Simulation summary

Q: What does rev-vdW-DF2 give for the band of the bend of SiH bonded to three Si (2 modes per cell) at the reacting site after the step GeH4(g) → GeH3* + H* (at two neighbouring top atoms (bare Si and bare Si)) on otherwise H-terminated Si(111) (A_cell = 1.2 nm²) (remark: the product may have lower forms)?
A: The intensity-weighted band center in the harmonic approximation is 606 1/cm.

Task: estimate the PBEsol result for the band of the O-H stretch of hydrogen-bonded OH bonded to Si (the higher in wavenumber of 2 such; one mode per cell) at the reacting site after the step O-SiH2I* + H2O → O-SiH2(OH)* + HI (earlier: SiH2I2 binds at O-H and loses I as HI) on SiO2(101) (α-cristobalite, 4.9 single silanols/nm²) (A_cell = 1.6 nm²) (remark: such values missed their lab check in r2SCAN+rVV10; the product may have lower forms).
Answer: harmonic wavenumber 3361 1/cm